YWO4 in C2/c, Ba substituting for Y, 1 in 4; r2SCAN-L; near-Fermi-level density of states (DOS, window half-width ≈ 0.4 eV) 0.296 states/eV per atom